First-principles data

Calculations on GaAlP$_{2}$ (11$\bar{2}$0) (R3m) (slab thickness = 7.7 Å) with PBE yield an ionisation energy of 5.51 eV.
With PBE0, we obtain for Hf$_{3}$TiO$_{8}$ (I$\bar{4}$2m) a calculated bandgap energy of 5.86 eV.
With r2SCAN, we obtain for Hf$_{2}$ZrTiWN$_{5}$ (Imm2) a calculated density of 11.37 g cm⁻³, an average distance from each atom to its closest neighbor of 2.192 Å, a lattice parameter along the a axis of 3.137 Å, a unit-cell parameter b of 4.448 Å, a c-axis length of 15.70 Å and an average bond length from Ti to its 6 closest atoms of 2.186 Å.
With MACE-MPA-0 (machine-learned potential), we obtain for CaSn (Cmcm) a mean atomic volume of 30.7 Å³/atom.
With PBEsol, we obtain for a (10-10) film of GaN (about 8 Å thick, with In for the outermost Ga) an ionisation energy of 4.81 eV.
With PBE, we obtain for BePdF$_{6}$ (11$\bar{2}$0) (R$\bar{3}$) (slab thickness = 9.6 Å) an EA of 9.00 eV.
With r2SCAN+rVV10, we obtain for a neutral missing S atom (site 2 of 4) in orthorhombic TaMo2ReS8 (Pmm2) (pure-element reservoirs, 24-atom supercell) a defect formation enthalpy ΔH$_{f}$ of 3.37 eV.
Calculations on SnPtS2Se2 (Pm) with PET-MAD-S 1.6+D3(BJ) (machine-learned potential) (remark: without LO-TO splitting) yield a highest Γ-point phonon frequency of 311 1/cm.